First-principles data

1. a Si dangling bond (backed by three Si) with added O near the interface of HfSiO4 on Si(001), 0.6 Å into the Si from interface 2, the lower (001) face of Si against HfSiO4: r²SCAN (remark: one site in one model; the site was built around H, so may be tight; a lower structure may be missing; the defect moves or rebonds away from this site; not checked against measurements) oxygen binding energy (positive when bound, relative to the free atom) for a charge-conserving reaction at q = 0 4.93 eV